Calculations on Na4SeS [P4/mmm] with r2SCAN yield an energy of mixing from Na2S and Na2Se in the Fm-3m structure of 4.682 meV/atom.